First-principles data

At the DFT-r2SCAN level, Y6Zn23 [Fm-3m] shows a maximum phonon wavenumber of 230 cm⁻¹, a DOS-weighted average phonon frequency ωav of 137 cm⁻¹, a Debye temperature from the mean lattice vibrational frequency of 264 K, a width of the widest forbidden frequency range between phonon bands of 0 cm⁻¹, a zero-point vibrational energy (ZPVE) of 25.6 meV/atom and a gravimetric heat capacity at constant volume (298 K) of 0.341 J g⁻¹ K⁻¹.
At the DFT-r2SCAN level, Zr₃GaC₂ [P6₃/mmc] shows a maximum phonon wavenumber of 624 cm⁻¹.
At the DFT-r2SCAN level, CaAg₂F₈ [I422] shows a maximum phonon wavenumber of 629 cm⁻¹, a highest zone-center longitudinal optical phonon frequency of 626 cm⁻¹, a DOS-weighted average phonon frequency ωav of 269 cm⁻¹, a Debye temperature from the mean lattice vibrational frequency of 516 K, a width of the widest forbidden frequency range between phonon bands of 140 cm⁻¹ and a zero-point vibrational energy (ZPVE) of 50.0 meV/atom.
According to r²SCAN+rVV10, Ho6RhBi2 [P-62m] has a maximum phonon wavenumber of 150 cm⁻¹, a DOS-weighted average phonon frequency ωav of 88 cm⁻¹, a Debye temperature from the mean lattice vibrational frequency of 169 K, a width of the widest forbidden frequency range between phonon bands of 0 cm⁻¹, a zero-point vibrational energy (ZPVE) of 16.4 meV/atom and a gravimetric heat capacity at constant volume (298 K) of 0.146 J g⁻¹ K⁻¹.
According to r²SCAN+U+rVV10, NiHfCl₆ [P3̄1c] has a maximum phonon wavenumber of 337 cm⁻¹, a DOS-weighted average phonon frequency ωav of 180 cm⁻¹, a Debye temperature from the mean lattice vibrational frequency of 345 K, a width of the widest forbidden frequency range between phonon bands of 29 cm⁻¹, a zero-point vibrational energy (ZPVE) of 33.5 meV/atom and a gravimetric heat capacity at constant volume (298 K) of 0.411 J g⁻¹ K⁻¹.
At the r²SCAN+rVV10 level, AgIn₃As₂Se₂ [P4̄m2] (remark: may be too low, without LO-TO splitting) shows a maximum phonon wavenumber of 236 cm⁻¹.
At the DFT-r2SCAN level, Al₄As₂O₉ [Pbam] shows a maximum phonon wavenumber of 1028 cm⁻¹, a highest zone-center longitudinal optical phonon frequency of 1028 cm⁻¹, a DOS-weighted average phonon frequency ωav of 453 cm⁻¹, a Debye temperature from the mean lattice vibrational frequency of 870 K, a width of the widest forbidden frequency range between phonon bands of 85 cm⁻¹ and a zero-point vibrational energy (ZPVE) of 84.3 meV/atom.
At the DFT-r2SCAN level, AgAlS₂ [P3m1] shows a maximum phonon wavenumber of 482 cm⁻¹ and a highest zone-center longitudinal optical phonon frequency of 482 cm⁻¹.